| crystal | symmetry | case | theory | conduction band minimum below the vacuum level [eV] |
|---|---|---|---|---|
| Al3PSb2(100) slab | Imm2, No. 44 | 4.2 Å thin film | PBEsol | 3.8 |